Calculated properties

| Crystal | Space group | Method | Electronic density of states near the Fermi level (within about 0.4 eV) [states/eV per atom] |
|---|---|---|---|
| ordered BaZn0.5Cd0.5Sn | C2/m, monoclinic | r2SCAN+SOC | 0.277 |
| Sr2PN | Cm | AM05 | 0.520 |